Relaxed structures from a DFT study of these cases:
- an O vacancy with added N near the interface of monoclinic HfO2(001) on amorphous SiO2
- an O vacancy near the interface of monoclinic HfO2(001) on amorphous SiO2

They can include metastable forms and reference structures, such as a clean host or a free molecule. Learned potentials proposed many of the starting structures, and made any amorphous part.

A periodic cell (Hf50NO177Si39, charge -3), relaxed in r2SCAN:
267
Lattice="11.4649 0 0 0.1224 11.5557 0 0 0 26.6217" pbc="T T T"
O 10.461 1.826 0.091
O 0.498 4.051 0.056
O 1.051 6.673 0.108
O 2.922 8.546 0.127
O 3.398 11.255 0.055
O 6.03 3.95 0.191
O 7.943 8.904 0.159
O 2.736 2.259 0.481
O 0.626 9.27 0.504
O 7.427 0.244 0.645
O 9.592 5.314 0.594
Hf 5.649 11.372 0.696
N 5.791 6.635 0.817
Hf 3.847 6.741 0.934
Hf 10.004 9.045 0.987
Hf 0.745 2.228 1.233
Hf 7.508 4.676 1.156
Hf 9.05 0.908 1.441
Hf 4.635 3.139 1.371
Hf 0.129 5.602 1.599
Hf 2.409 10.055 1.561
O 3.556 4.883 1.724
Hf 6.865 7.967 1.738
O 1.183 0.311 1.768
O 8.222 2.821 1.762
O 5.759 9.659 1.824
O 10.633 7.377 1.998
O 5.447 1.452 2.344
O 10.101 10.765 2.374
O 0.912 3.764 2.539
O 7.829 6.176 2.605
O 3.319 8.337 2.589
O 10.79 1.777 2.739
O 8.665 8.713 2.743
O 6.203 4.103 2.763
O 3.853 10.987 2.758
O 1.628 6.282 2.853
O 3.518 2.861 3.24
O 8.139 0.655 3.309
O 10.399 5.171 3.306
O 1.243 9.743 3.263
O 5.943 7.651 3.58
Hf 0.208 0.022 3.651
Hf 7.129 2.406 3.657
Hf 2.613 4.652 3.696
Hf 9.504 6.997 3.746
Hf 4.836 9.37 3.755
Hf 3.973 1.067 4.043
Hf 1.783 7.938 4.144
Hf 8.672 10.355 4.096
Hf 10.861 3.388 4.175
Hf 6.334 5.729 4.196
O 1.929 0.8 4.403
O 4.313 5.462 4.437
O 6.652 10.133 4.398
O 8.847 3.105 4.485
O 11.243 7.611 4.572
O 5.873 1.373 5.017
O 10.553 10.588 5.034
O 1.32 3.67 5.1
O 8.243 5.97 5.179
O 3.659 8.284 5.173
O 11.15 1.498 5.338
O 6.593 3.828 5.34
O 4.372 10.76 5.34
O 2.066 6.116 5.421
O 8.951 8.438 5.377
O 3.594 2.045 5.909
O 1.371 9.008 5.923
O 10.506 4.37 6.005
O 8.287 11.297 5.952
O 5.959 6.592 6.077
Hf 1.59 1.762 6.293
Hf 10.852 8.66 6.348
Hf 6.28 11.002 6.297
Hf 8.474 4.063 6.375
Hf 3.931 6.383 6.383
Hf 9.889 0.477 6.743
Hf 5.335 2.773 6.72
Hf 0.775 5.103 6.799
Hf 7.71 7.375 6.806
Hf 3.112 9.682 6.758
O 2.137 11.471 7.041
O 8.939 2.244 7.109
O 4.331 4.539 7.088
O 6.698 9.153 7.06
O 11.311 6.893 7.221
O 6.199 1.062 7.653
O 1.653 3.378 7.705
O 10.882 10.305 7.652
O 8.598 5.664 7.793
O 4.004 7.978 7.769
O 4.776 10.536 7.929
O 0.111 1.318 7.95
O 6.985 3.656 7.951
O 2.45 5.951 8.037
O 9.35 8.22 8.037
O 4.278 2.468 8.529
O 2.008 9.322 8.515
O 8.879 0.136 8.588
O 11.23 4.791 8.653
O 6.675 7.093 8.664
Hf 5.663 8.834 8.941
Hf 1.078 11.138 8.884
Hf 7.886 1.899 9.025
Hf 3.324 4.235 8.97
Hf 10.226 6.539 9.092
Hf 4.714 0.631 9.286
Hf 0.182 2.94 9.378
Hf 7.123 5.24 9.423
Hf 9.394 9.854 9.371
Hf 2.495 7.571 9.461
O 2.702 0.249 9.666
O 9.655 2.684 9.686
O 7.404 9.554 9.705
O 5.048 5.012 9.785
O 0.528 7.153 9.923
O 6.561 0.733 10.236
O 11.284 10.134 10.222
O 2.078 3.172 10.307
O 4.415 7.753 10.392
O 7.15 3.492 10.485
O 8.966 5.479 10.45
O 5.137 10.213 10.521
O 0.444 1.014 10.554
O 2.783 5.618 10.647
O 9.704 7.958 10.74
O 4.348 1.598 11.073
O 2.112 8.844 11.128
O 8.997 10.904 11.175
O 11.28 3.811 11.28
Hf 2.358 1.204 11.509
Hf 9.122 3.49 11.524
O 6.687 6.143 11.509
Hf 4.708 5.896 11.609
Hf 7.077 10.429 11.615
Hf 0.124 8.255 11.724
Hf 6.282 2.16 11.767
Hf 3.867 9.452 11.901
Hf 10.765 11.54 11.857
Hf 1.553 4.547 12.035
Hf 8.439 6.959 12.307
O 7.541 8.707 12.346
O 5.052 3.859 12.448
O 3.046 11.136 12.364
O 1.451 6.896 12.612
O 11.046 9.841 12.752
O 9.709 1.611 12.896
O 2.582 2.858 12.853
O 7.269 0.553 12.968
O 4.014 7.708 13.022
O 9.315 4.883 13.058
O 5.475 10.447 13.112
O 0.727 0.642 13.172
O 7.586 3.027 13.165
O 10.476 7.026 13.167
O 3.285 5.38 13.273
Si 4.073 3.06 13.48
O 4.837 1.558 13.606
Si 2.726 6.868 13.59
Si 8.281 1.649 13.668
O 0.477 4.753 13.671
Si 10.55 5.509 13.891
Si 5.073 0.022 14.231
O 8.073 6.888 14.341
O 1.628 9.796 14.29
Si 0.85 11.261 14.468
O 3.972 3.502 15.002
O 2.33 7.369 15.097
O 3.952 11.021 15.084
O 10.818 11.004 15.102
O 8.24 1.617 15.314
O 6.134 0.206 15.439
O 10.368 5.311 15.519
Si 1.631 8.76 15.545
O 8.97 9.091 15.533
O 1.537 0.378 15.737
Si 8.242 7.631 15.726
O 11.544 8.608 15.97
Si 10.362 9.735 16.002
Si 6.918 1.351 16.24
Si 2.925 11.086 16.301
Si 4.634 3.549 16.446
O 6.792 7.819 16.419
O 6.029 2.71 16.47
O 2.468 9.562 16.701
O 4.789 5.125 16.78
Si 10.257 5.813 17.037
O 9.063 6.896 16.966
O 3.528 2.934 17.454
O 0.186 6.49 17.526
O 10.214 10.246 17.522
O 3.425 0.276 17.589
O 7.228 0.757 17.723
O 4.596 7.674 17.672
Si 6.111 8.279 17.784
Si 4.223 6.11 17.93
O 6.343 9.866 17.884
O 9.999 4.685 18.234
O 2.645 5.954 18.157
Si 3.09 1.673 18.341
O 1.515 1.711 18.684
Si 7.044 11.06 18.72
Si 1.207 6.344 18.756
Si 10.067 10.56 19.078
O 6.674 7.663 19.197
O 5.003 5.622 19.262
O 10.751 0.363 19.411
O 8.474 10.672 19.407
O 1.323 7.718 19.584
O 3.993 1.743 19.668
Si 10.697 4.378 19.694
O 0.64 5.186 19.737
Si 0.391 1.461 19.826
O 5.944 11.363 19.867
O 11.018 2.825 19.976
O 10.759 9.386 19.964
Si 6.15 6.409 20.073
O 7.393 5.439 20.365
O 1.841 10.121 20.436
Si 0.754 8.906 20.495
Si 4.828 0.793 20.664
O 9.792 4.836 20.963
O 1.182 0.993 21.184
O 3.684 0.005 21.537
O 5.855 1.719 21.482
O 5.452 6.811 21.49
Si 8.328 4.997 21.609
Si 2.205 11.236 21.576
O 5.215 4.187 21.98
O 0.626 8.445 22.046
O 7.739 3.575 22.189
Si 6.229 2.989 22.39
Si 5.011 5.686 22.577
O 8.283 6.164 22.751
O 1.739 10.598 23.006
O 3.512 5.816 23.093
Si 0.782 9.31 23.415
O 6.005 2.431 23.896
O 5.972 5.805 23.868
O 10.791 9.794 23.886
Si 7.369 6.562 24.064
O 10.111 0.678 24.297
O 7.114 8.124 24.322
O 11.238 2.959 24.411
O 1.643 4.73 24.357
O 3.454 1.386 24.544
O 8.292 10.36 24.474
Si 3.172 5.163 24.559
O 1.382 8.412 24.606
O 10.626 5.455 24.78
Si 9.821 10.727 24.777
Si 4.737 2.377 24.888
O 4.057 3.834 24.854
Si 0.286 4.348 25.085
Si 11.065 1.582 25.202
Si 7.284 9.406 25.336
O 8.095 5.926 25.366
O 1.086 1.004 25.641
O 3.468 6.198 25.701
O 5.943 10.208 25.688
Si 9.647 6.194 25.838
Si 2.716 1.035 25.96
O 10.042 7.726 25.988
Si 1.426 8.149 26.212
O 5.109 1.713 26.331
O 10.02 10.732 26.374

A periodic cell (Hf50NO177Si39, charge +1), relaxed in r2SCAN:
267
Lattice="11.4649 0 0 0.1224 11.5557 0 0 0 26.6217" pbc="T T T"
O 10.533 1.824 0.062
O 0.534 4.098 0.06
O 2.929 8.665 0.101
O 7.936 8.806 0.131
O 3.526 11.352 0.139
O 5.795 4.923 0.348
O 1.282 6.737 0.261
O 2.785 2.298 0.538
O 0.599 9.294 0.5
O 9.591 5.282 0.586
O 7.387 0.206 0.709
Hf 5.63 11.257 0.812
N 5.749 6.306 0.852
Hf 3.566 6.756 0.946
Hf 9.983 9 0.967
Hf 0.764 2.231 1.228
Hf 7.661 4.613 1.185
Hf 9.095 0.8 1.367
Hf 4.582 3.232 1.496
Hf 0.133 5.589 1.612
Hf 2.401 10.088 1.566
O 8.202 2.761 1.655
O 3.43 4.908 1.748
Hf 6.871 7.804 1.684
O 1.2 0.307 1.769
O 5.757 9.485 1.78
O 10.631 7.358 2.014
O 5.402 1.429 2.369
O 10.097 10.671 2.388
O 0.889 3.749 2.558
O 7.874 6.061 2.578
O 3.297 8.282 2.555
O 10.776 1.734 2.708
O 6.223 4.018 2.73
O 8.565 8.616 2.693
O 3.935 10.914 2.735
O 1.603 6.262 2.896
O 8.162 0.601 3.27
O 3.495 2.849 3.254
O 10.387 5.137 3.289
O 1.272 9.732 3.273
O 5.941 7.543 3.511
Hf 7.113 2.297 3.642
Hf 0.317 11.554 3.651
Hf 2.551 4.63 3.762
Hf 9.507 6.959 3.753
Hf 4.844 9.278 3.751
Hf 3.969 1.015 4.04
Hf 8.66 10.295 4.073
Hf 10.834 3.339 4.162
Hf 6.307 5.643 4.209
Hf 1.763 7.923 4.156
O 1.931 0.757 4.393
O 8.819 3.071 4.446
O 6.639 10.061 4.373
O 4.301 5.382 4.455
O 11.234 7.569 4.582
O 5.866 1.313 5.01
O 10.545 10.539 5.028
O 1.288 3.62 5.12
O 8.224 5.925 5.162
O 3.654 8.228 5.158
O 11.14 1.451 5.315
O 6.577 3.772 5.344
O 4.369 10.705 5.325
O 2.055 6.062 5.441
O 8.941 8.392 5.361
O 3.587 2.014 5.898
O 1.363 8.96 5.935
O 8.271 11.267 5.898
O 10.481 4.338 5.983
O 5.946 6.555 6.059
Hf 1.579 1.718 6.292
Hf 6.274 10.948 6.282
Hf 8.463 4.047 6.351
Hf 3.917 6.337 6.401
Hf 10.843 8.612 6.359
Hf 9.892 0.4 6.706
Hf 5.307 2.731 6.717
Hf 0.755 5.043 6.819
Hf 7.698 7.33 6.802
Hf 3.106 9.642 6.757
O 2.134 11.432 7.035
O 8.94 2.209 7.094
O 4.349 4.508 7.127
O 6.689 9.104 7.06
O 11.302 6.841 7.236
O 6.201 1.023 7.635
O 10.875 10.265 7.641
O 1.646 3.326 7.716
O 8.57 5.627 7.785
O 3.997 7.936 7.767
O 0.086 1.274 7.936
O 4.774 10.504 7.923
O 7 3.61 7.975
O 9.338 8.181 8.027
O 2.44 5.896 8.054
O 8.816 0.068 8.506
O 4.279 2.416 8.534
O 2.007 9.289 8.514
O 11.156 4.698 8.639
O 6.665 7.026 8.681
Hf 7.903 1.86 8.899
Hf 5.658 8.795 8.946
Hf 1.081 11.102 8.883
Hf 3.318 4.191 8.992
Hf 10.221 6.505 9.088
Hf 4.694 0.581 9.288
Hf 0.157 2.875 9.383
Hf 7.095 5.193 9.448
Hf 9.375 9.819 9.364
Hf 2.489 7.542 9.473
O 2.698 0.244 9.662
O 7.383 9.534 9.707
O 9.626 2.434 9.848
O 5.087 4.881 9.856
O 0.524 7.088 9.928
O 6.586 0.831 10.241
O 11.259 10.117 10.204
O 2.023 3.162 10.307
O 8.963 5.372 10.412
O 4.431 7.724 10.39
O 0.452 0.98 10.542
O 7.326 3.282 10.526
O 5.129 10.222 10.51
O 2.827 5.59 10.65
O 9.683 7.914 10.722
O 4.312 1.604 11.068
O 2.11 8.824 11.117
O 8.964 10.944 11.131
O 11.25 3.841 11.267
Hf 2.307 1.198 11.537
O 6.71 6.094 11.515
Hf 9.211 3.611 11.598
Hf 4.702 5.903 11.646
Hf 7.053 10.451 11.602
Hf 0.111 8.236 11.723
Hf 6.124 2.183 11.795
Hf 10.749 11.521 11.84
Hf 3.858 9.453 11.911
Hf 1.549 4.577 12.052
O 3.027 11.131 12.348
Hf 8.404 7.014 12.386
O 7.51 8.742 12.352
O 5 3.842 12.491
O 1.46 6.867 12.589
O 10.994 9.819 12.715
O 9.635 1.645 12.79
O 7.208 0.656 12.873
O 2.535 2.875 12.852
O 7.602 3.06 13.042
O 4.013 7.689 13.002
O 0.702 0.653 13.137
O 9.345 4.919 13.099
O 5.459 10.496 13.089
O 10.475 7.053 13.167
O 3.28 5.378 13.288
O 4.775 1.581 13.608
Si 8.246 1.695 13.648
Si 3.992 3.086 13.555
Si 2.716 6.875 13.607
O 0.466 4.766 13.668
Si 10.577 5.57 13.951
Si 5.039 0.034 14.253
O 1.608 9.829 14.266
O 8.069 6.931 14.36
Si 0.851 11.301 14.471
O 3.872 3.504 15.065
O 2.307 7.41 15.081
O 3.942 11.009 15.099
O 10.806 11.048 15.056
O 8.206 1.678 15.269
O 6.15 0.247 15.392
O 10.394 5.389 15.55
Si 1.606 8.804 15.541
O 8.962 9.143 15.499
O 1.55 0.434 15.706
Si 8.231 7.698 15.755
O 11.515 8.645 15.931
Si 10.349 9.789 15.987
Si 6.893 1.397 16.237
Si 2.911 11.128 16.323
O 5.999 2.752 16.417
O 6.774 7.92 16.395
Si 4.604 3.594 16.491
O 2.422 9.612 16.701
O 4.78 5.174 16.764
O 9.046 6.949 16.973
Si 10.257 5.883 17.084
O 3.541 2.988 17.535
O 10.217 10.317 17.492
O 3.426 0.336 17.584
O 0.176 6.575 17.562
O 4.58 7.737 17.637
O 7.206 0.813 17.71
Si 6.08 8.371 17.764
Si 4.225 6.173 17.921
O 6.276 9.963 17.869
O 2.649 6.006 18.135
O 10.002 4.731 18.241
Si 3.08 1.708 18.388
O 1.502 1.718 18.703
Si 7.022 11.118 18.725
Si 1.222 6.374 18.772
Si 10.054 10.586 19.063
O 5.03 5.704 19.244
O 6.679 7.762 19.158
O 10.739 0.376 19.435
O 8.458 10.696 19.368
O 1.337 7.721 19.64
O 3.967 1.755 19.722
Si 10.718 4.401 19.693
O 0.676 5.176 19.714
Si 0.373 1.478 19.846
O 10.74 9.384 19.916
O 5.964 11.44 19.905
O 11 2.844 19.982
Si 6.184 6.503 20.036
O 7.441 5.553 20.331
Si 0.719 8.921 20.497
O 1.806 10.135 20.464
Si 4.806 0.813 20.72
O 9.831 4.894 20.963
O 1.163 1.013 21.211
O 5.502 6.903 21.466
O 3.662 0.002 21.575
O 5.78 1.746 21.6
Si 8.355 5.053 21.562
Si 2.179 11.25 21.592
O 5.207 4.27 21.941
O 7.739 3.629 22.099
O 0.54 8.482 22.057
Si 6.229 3.079 22.363
Si 5.024 5.775 22.519
O 8.314 6.179 22.762
O 3.525 5.965 23.045
O 1.698 10.617 23.038
Si 0.752 9.321 23.419
O 5.964 5.857 23.844
O 6.098 2.67 23.936
Si 7.37 6.591 24.025
O 10.784 9.771 24.008
O 10.182 0.684 24.317
O 7.126 8.157 24.297
O 11.424 2.95 24.393
O 1.631 4.97 24.392
Si 3.187 5.33 24.5
O 8.28 10.418 24.526
O 1.368 8.385 24.599
O 3.72 1.444 24.718
O 4 3.968 24.794
O 10.579 5.378 24.776
Si 9.816 10.764 24.809
Si 4.853 2.623 24.943
Si 0.335 4.374 25.069
Si 11.175 1.584 25.176
Si 7.275 9.414 25.324
O 8.066 5.974 25.385
O 1.199 1.009 25.648
O 3.561 6.325 25.68
Si 9.633 6.161 25.807
O 5.938 10.192 25.752
Si 2.811 1.098 26.003
O 10.139 7.654 26.021
Si 1.43 8.215 26.197
O 9.954 10.778 26.437
O 5.38 2.322 26.457

A periodic cell (Hf50NO177Si39, charge +3), relaxed in r2SCAN:
267
Lattice="11.4649 0 0 0.1224 11.5557 0 0 0 26.6217" pbc="T T T"
O 10.696 1.707 0.007
O 0.563 4.07 0.059
O 2.867 8.636 0.098
O 7.97 8.854 0.114
O 1.158 6.758 0.212
O 3.548 11.292 0.193
O 0.567 9.314 0.412
O 7.392 0.344 0.515
O 2.874 2.305 0.635
O 9.61 5.16 0.558
O 5.73 5.572 0.615
Hf 5.694 11.236 0.674
N 5.401 6.724 0.87
Hf 10.048 8.993 0.94
Hf 7.673 4.448 1
Hf 3.11 6.736 1.118
Hf 9.13 0.758 1.294
Hf 0.797 2.218 1.251
Hf 4.545 3.183 1.625
Hf 11.505 5.518 1.606
Hf 2.384 10.076 1.568
O 8.316 2.729 1.655
Hf 7.002 8.014 1.733
O 1.223 0.302 1.752
O 5.86 9.636 1.842
O 3.503 4.884 1.86
O 10.606 7.315 1.992
O 5.33 1.357 2.229
O 7.761 6.063 2.323
O 10.096 10.663 2.345
O 0.893 3.746 2.578
O 6.248 3.985 2.623
O 3.241 8.299 2.565
O 10.785 1.714 2.679
O 8.629 8.62 2.747
O 1.639 6.272 2.771
O 3.841 10.842 2.824
O 8.097 0.533 3.164
O 1.186 9.699 3.228
O 10.343 5.089 3.257
O 5.796 7.448 3.289
O 3.522 2.831 3.361
Hf 7.147 2.263 3.616
Hf 0.303 11.539 3.651
Hf 2.539 4.622 3.806
Hf 9.511 6.919 3.753
Hf 4.814 9.274 3.771
Hf 3.943 0.952 4.078
Hf 8.654 10.307 4.103
Hf 10.835 3.296 4.187
Hf 6.296 5.612 4.165
Hf 1.728 7.935 4.175
O 1.909 0.731 4.4
O 8.819 2.987 4.444
O 6.644 9.919 4.419
O 4.303 5.335 4.469
O 11.219 7.507 4.576
O 5.869 1.29 4.937
O 10.528 10.535 5.015
O 1.282 3.596 5.135
O 8.191 5.896 5.056
O 3.63 8.223 5.147
O 11.129 1.44 5.308
O 6.568 3.761 5.288
O 4.385 10.688 5.346
O 2.043 6.055 5.393
O 8.948 8.359 5.366
O 3.586 1.945 5.928
O 10.459 4.344 5.945
O 1.339 8.961 5.909
O 8.252 11.303 5.861
O 5.936 6.617 5.952
Hf 1.568 1.692 6.324
Hf 8.445 4.021 6.345
Hf 6.268 10.919 6.312
Hf 3.914 6.325 6.397
Hf 10.821 8.588 6.383
Hf 9.881 0.392 6.731
Hf 5.297 2.72 6.715
Hf 0.739 5.024 6.84
Hf 7.681 7.326 6.797
Hf 3.092 9.623 6.786
O 2.122 11.406 7.039
O 8.945 2.209 7.099
O 4.367 4.509 7.117
O 6.718 9.111 7.095
O 11.309 6.831 7.236
O 6.185 1.009 7.611
O 10.858 10.245 7.633
O 1.638 3.301 7.717
O 8.548 5.618 7.719
O 3.992 7.916 7.755
O 0.072 1.249 7.933
O 6.987 3.591 7.949
O 4.764 10.48 7.931
O 2.428 5.873 8.028
O 9.329 8.159 8.026
O 8.782 0.042 8.487
O 4.282 2.415 8.527
O 1.985 9.262 8.505
O 11.136 4.675 8.611
O 6.634 7 8.636
Hf 7.888 1.848 8.909
Hf 1.068 11.082 8.905
Hf 3.312 4.182 9.003
Hf 5.647 8.782 8.971
Hf 10.208 6.492 9.099
Hf 4.672 0.575 9.301
Hf 0.143 2.86 9.401
Hf 7.074 5.181 9.445
Hf 9.354 9.798 9.389
Hf 2.474 7.52 9.496
O 2.68 0.24 9.659
O 7.369 9.498 9.733
O 9.612 2.406 9.843
O 5.074 4.868 9.856
O 0.509 7.054 9.935
O 6.569 0.826 10.234
O 11.242 10.107 10.202
O 2.015 3.16 10.308
O 8.954 5.332 10.347
O 4.424 7.716 10.385
O 0.44 0.971 10.545
O 7.309 3.272 10.514
O 5.115 10.218 10.517
O 2.82 5.59 10.645
O 9.669 7.899 10.719
O 4.295 1.601 11.066
O 2.1 8.806 11.11
O 8.953 10.94 11.127
O 11.235 3.834 11.253
O 6.707 6.095 11.493
Hf 2.29 1.202 11.559
Hf 9.192 3.6 11.592
Hf 7.036 10.456 11.622
Hf 4.694 5.894 11.659
Hf 0.09 8.22 11.738
Hf 6.106 2.181 11.805
Hf 3.848 9.451 11.925
Hf 10.738 11.518 11.858
Hf 1.535 4.578 12.067
O 3.004 11.122 12.334
Hf 8.368 7.023 12.436
O 7.491 8.756 12.38
O 4.992 3.85 12.489
O 1.444 6.856 12.597
O 10.985 9.808 12.711
O 9.625 1.649 12.779
O 7.201 0.66 12.871
O 2.533 2.882 12.865
O 7.596 3.06 13.033
O 4.004 7.671 12.991
O 0.702 0.659 13.14
O 9.313 4.944 13.057
O 5.437 10.514 13.095
O 10.446 7.063 13.186
O 3.261 5.371 13.29
O 4.774 1.6 13.612
Si 3.989 3.108 13.576
Si 2.704 6.872 13.616
Si 8.242 1.697 13.651
O 0.426 4.755 13.655
Si 10.541 5.565 13.945
Si 5.036 0.052 14.27
O 1.61 9.845 14.272
O 8.005 6.923 14.385
Si 0.854 11.317 14.486
O 10.798 11.059 15.035
O 3.895 3.546 15.082
O 2.305 7.426 15.081
O 3.93 11.051 15.11
O 8.215 1.68 15.267
O 6.16 0.254 15.395
O 8.979 9.123 15.437
O 10.325 5.357 15.528
Si 1.611 8.823 15.552
O 1.538 0.446 15.729
Si 8.214 7.715 15.771
O 11.524 8.672 15.951
Si 10.338 9.796 15.965
Si 6.903 1.404 16.244
Si 2.909 11.15 16.348
O 6.018 2.762 16.409
O 6.787 8.009 16.439
Si 4.633 3.612 16.512
O 2.436 9.626 16.707
O 4.842 5.18 16.821
O 9.038 6.954 16.97
Si 10.229 5.865 17.062
O 0.176 6.528 17.497
O 10.14 10.331 17.458
O 3.424 0.352 17.612
O 3.57 2.998 17.551
O 4.577 7.755 17.641
O 7.209 0.833 17.721
Si 6.055 8.428 17.798
Si 4.234 6.192 17.941
O 6.202 10.024 17.934
O 2.654 5.995 18.089
O 9.977 4.718 18.22
Si 3.084 1.732 18.408
O 1.502 1.749 18.702
Si 1.218 6.346 18.711
Si 7.007 11.163 18.76
Si 10.026 10.592 19.033
O 6.646 7.829 19.203
O 4.986 5.776 19.317
O 10.739 0.366 19.389
O 8.441 10.71 19.385
O 1.316 7.703 19.569
Si 10.718 4.388 19.656
O 0.682 5.151 19.662
Si 0.356 1.477 19.818
O 3.948 1.783 19.764
O 10.717 9.374 19.863
O 10.972 2.833 19.972
O 6.002 11.543 19.973
Si 6.165 6.568 20.077
O 7.436 5.627 20.34
Si 0.695 8.898 20.423
O 1.784 10.11 20.42
Si 4.769 0.836 20.77
O 9.842 4.91 20.927
O 1.131 0.993 21.19
Si 8.36 5.019 21.503
O 5.529 6.948 21.545
Si 2.14 11.224 21.546
O 3.744 11.532 21.575
O 5.636 1.752 21.786
O 7.741 3.564 21.931
O 5.229 4.322 22.006
O 0.512 8.439 21.986
Si 6.247 3.107 22.365
Si 5.026 5.821 22.578
O 8.323 6.037 22.81
O 1.646 10.586 22.995
O 3.546 6.019 23.155
Si 0.729 9.27 23.34
O 5.941 5.891 23.94
O 6.327 2.867 23.991
Si 7.402 6.516 24.039
O 10.763 9.652 24.001
O 10.392 0.592 24.275
O 7.293 8.098 24.295
O 11.467 2.928 24.365
O 1.649 4.952 24.405
O 1.38 8.34 24.521
O 8.31 10.456 24.474
Si 3.197 5.321 24.574
O 4.003 3.912 24.788
O 10.576 5.331 24.769
Si 9.868 10.736 24.76
Si 11.364 1.53 25.115
Si 5.22 2.928 25.13
Si 0.351 4.345 25.056
Si 7.346 9.403 25.25
O 4.429 1.474 25.356
O 1.48 1.104 25.511
O 8.027 5.864 25.454
O 5.962 10.087 25.681
Si 9.626 6.091 25.805
O 3.503 6.202 25.86
O 10.079 7.593 26.027
Si 3.015 1.127 26.104
Si 1.391 8.23 26.11
O 9.937 10.758 26.399
O 5.941 3.244 26.581
